Simulation summary

Q: What does DFT-PBEsol give for TiTaNbRu3 in P4mm?
A: The single-crystal elastic constant C33 is 341.2 GPa, the single-crystal elastic constant C44 is 87.55 GPa, the Poisson's ratio (Voigt–Reuss–Hill average) is 0.332, the longitudinal sound velocity vl (polycrystalline) is 5.656 km s⁻¹, the transverse elastic wave velocity in the polycrystal is 2.835 km s⁻¹ and the elastic Debye temperature θD is 383.4 K.

Task: estimate the DFT-PBEsol result for TiV₃C₂P₂ in P3m1, no. 156.
Answer: single-crystal elastic constant C33 412.6 GPa, single-crystal elastic constant C44 226.5 GPa, Poisson's ratio (Voigt–Reuss–Hill average) 0.220, longitudinal sound velocity vl (polycrystalline) 9.123 km s⁻¹, transverse elastic wave velocity in the polycrystal 5.464 km s⁻¹ and elastic Debye temperature θD 806.8 K

Task: estimate the DFT-PBEsol result for Rh₄InSn₆ in I-42m, no. 121.
Answer: single-crystal elastic constant C33 200.7 GPa, single-crystal elastic constant C44 58.70 GPa, Poisson's ratio (Voigt–Reuss–Hill average) 0.323, longitudinal sound velocity vl (polycrystalline) 4.440 km s⁻¹, transverse elastic wave velocity in the polycrystal 2.271 km s⁻¹ and elastic Debye temperature θD 275.7 K

Task: estimate the DFT-PBEsol result for Hf₃Ru₂Ga in P4/mmm, no. 123.
Answer: single-crystal elastic constant C33 183.4 GPa, single-crystal elastic constant C44 73.10 GPa, Poisson's ratio (Voigt–Reuss–Hill average) 0.354, longitudinal sound velocity vl (polycrystalline) 4.306 km s⁻¹, transverse elastic wave velocity in the polycrystal 2.044 km s⁻¹ and elastic Debye temperature θD 266.5 K

Task: estimate the DFT-PBEsol result for Mg₃BN₃ in P4/mmm, no. 123.
Answer: single-crystal elastic constant C33 267.6 GPa, single-crystal elastic constant C44 20.95 GPa, Poisson's ratio (Voigt–Reuss–Hill average) 0.312, longitudinal sound velocity vl (polycrystalline) 8.180 km s⁻¹, transverse elastic wave velocity in the polycrystal 4.276 km s⁻¹ and elastic Debye temperature θD 647.0 K

Q: What does DFT-PBEsol give for Sc₄RuPd₃ in P4/mmm, no. 123?
A: The single-crystal elastic constant C33 is 155.4 GPa, the single-crystal elastic constant C44 is 52.58 GPa, the Poisson's ratio (Voigt–Reuss–Hill average) is 0.352, the longitudinal sound velocity vl (polycrystalline) is 5.098 km s⁻¹, the transverse elastic wave velocity in the polycrystal is 2.438 km s⁻¹ and the elastic Debye temperature θD is 317.5 K.

Task: estimate the DFT-PBEsol result for Zr₈Au in I4/mmm, no. 139.
Answer: single-crystal elastic constant C33 110.8 GPa, single-crystal elastic constant C44 46.05 GPa, Poisson's ratio (Voigt–Reuss–Hill average) 0.400, longitudinal sound velocity vl (polycrystalline) 4.103 km s⁻¹, transverse elastic wave velocity in the polycrystal 1.674 km s⁻¹ and elastic Debye temperature θD 203.3 K

Q: What does DFT-PBEsol give for MgZn₂WN₄ in I-42m, no. 121?
A: The single-crystal elastic constant C33 is 189.7 GPa, the single-crystal elastic constant C44 is 81.29 GPa, the Poisson's ratio (Voigt–Reuss–Hill average) is 0.315, the longitudinal sound velocity vl (polycrystalline) is 5.913 km s⁻¹, the transverse elastic wave velocity in the polycrystal is 3.075 km s⁻¹ and the elastic Debye temperature θD is 444.1 K.